Calculated properties

Mn2AgSnS4 (I-42m, No. 121) by vdW-DF-C09 => magnetization M 0.00 μB per atom
V4ZrS10 (P-3m1), -1% biaxial strain in the (0001) plane by r²SCAN+rVV10 => magnetization M 0.27 μB per atom
Ca2MnS3 (C2/m, No. 12), at a pressure of 2 GPa by PBEsol => magnetization M 0.00 μB per atom
GdAgOSe (P4/nmm, No. 129), same cell size and shape as LaAgOSe by HSE06 => magnetization M 1.75 μB per atom